{"compound": "Fe6Co5Ni", "space_group": "#164", "method": "PBEsol", "remark": "without LO-TO splitting", "highest Γ-point phonon frequency [cm-1]": 273}
{"compound": "(1 1 0) Pb3SSeTe surface", "space_group": "#11", "system": "t_film = 7.7 Å", "method": "HSE06", "surface energy per unit area [J m⁻²]": 0.21}
{"compound": "Co2Ag3Al3", "space_group": "Cm", "system": "(010) surface, 5.7 Å film", "method": "HSE03", "total magnetic moment per atom [μ_B/atom]": 0.42}
{"compound": "Co4InS8", "space_group": "F-43m", "system": "(001) surface, 4.8 Å film", "method": "PBEsol", "vacuum work function [eV]": 5.32}
{"compound": "V4CP2N", "space_group": "#164", "method": "optB88-vdW", "density of electronic states g(E) within roughly 0.4 eV on either side of the Fermi level [states/eV per atom]": 0.650}
{"compound": "Mo2Mn2VCo", "space_group": "C2/m", "method": "HSE06", "calculated energy band gap [eV]": 0.00}
{"compound": "(1 1 0) InNiGe surface", "space_group": "#216", "system": "t_film = 6.3 Å", "method": "PBEsol", "density of electronic states g(E) within roughly 0.2 eV on either side of the Fermi level [states/eV per atom]": 0.518}
{"compound": "SmMnSi", "space_group": "#129", "method": "r2SCAN", "remark": "doubtful: it relaxed to a cell whose proportions differ from the given one's by over 8%", "total magnetic moment per atom [μ_B/atom]": 3.37}
{"compound": "HgZn3S3Se", "space_group": "R3m", "system": "(11-20) surface, 3.9 Å film", "method": "HISS", "calculated energy band gap [eV]": 3.56}
{"compound": "Ti3TaNb3C7", "space_group": "#160", "method": "PBEsol", "second-order elastic constant C33 [GPa]": 541.1, "second-order elastic constant C44 [GPa]": 233.9, "Poisson's ratio from the Hill-averaged bulk and shear moduli": 0.208}
{"compound": "ordered Sr0.5Ca0.5RuPb2O6", "space_group": "#2", "method": "AM05", "remark": "doubtful: it includes the strain energy of another functional's geometry", "enthalpy of formation [eV per atom]": -1.45}
{"compound": "ordered TiTa0.5Nb0.5Co6", "space_group": "#123", "system": "neutral Nb-on-Ti antisite, 32-atom supercell", "method": "r2SCAN", "average outward breathing displacement of the defect's nearest neighbours [Å]": 0.017, "largest displacement magnitude among host-lattice atoms [Å]": 0.017}